First-principles data

With r²SCAN, we obtain for CaSc(BO$_{3}$)$_{2}$ (space group No. 148) a (ρλ)_max (worst transport axis) of 182 ×10⁻¹⁶ Ω m² and a spin polarisation of the current of -100 %. Calculations on RhGaAl4 (space group I41/amd) with r²SCAN yield a (ρλ)_max (worst transport axis) of 14.9 ×10⁻¹⁶ Ω m². With r²SCAN, we obtain for the Fe-Ni-Al compound FeNi$_{2}$Al$_{3}$ (space group No. 123) a (ρλ)_max (worst transport axis) of 26.1 ×10⁻¹⁶ Ω m². With r²SCAN, we obtain for the Ra-Mg-Pb compound RaMg$_{3}$Pb$_{2}$ (space group No. 12) a (ρλ)_max (worst transport axis) of 76.5 ×10⁻¹⁶ Ω m².